rhombohedral HfTe (R-3m)
functional: r²SCAN+rVV10
shear modulus G: 27 GPa
elastic modulus: 66 GPa

orthorhombic SrScO(BO3) (Pnma)
functional: DFT-r2SCAN
shear modulus G: 46 GPa
elastic modulus: 123 GPa

ZrNb2C3 (P63/mmc)
functional: DFT-r2SCAN
shear modulus G: 187 GPa
elastic modulus: 457 GPa

cubic Fe2Ru2AlSi3 (Pn-3m)
functional: DFT-r2SCAN
shear modulus G: 132 GPa
elastic modulus: 339 GPa